Crystal  Symmetry  Theory  Remark  Formation energy [eV/atom]  experiment
Pd2Si  #194  AM05  -  -0.61  Pd2Si (P-62m): formation enthalpy -240 kJ/mol (298 K)
NbO2  #187  MACE-MPA-0 (machine-learned potential)  doubtful: it includes the strain energy of another functional's geometry  -2.28  NbO2 (α, I41/a): formation enthalpy -795.3 kJ/mol (298 K)
MoRh5  #65  PBEsol  -  -0.18  -
SrZrSeO6  #149  RPA@r2SCAN  -  -2.27  -
Hf4NbMoN6  Amm2  LAK  doubtful: it includes the strain energy of another functional's geometry  -1.45  -
Sc2Pt9Ga  #123  MACE-MPA-0 (machine-learned potential)  -  -0.86  -
KAlS2  #5  LDA  doubtful: it includes the strain energy of another functional's geometry  -1.34  -
GaB4P4Sb  #44  PBEsol  -  -0.10  -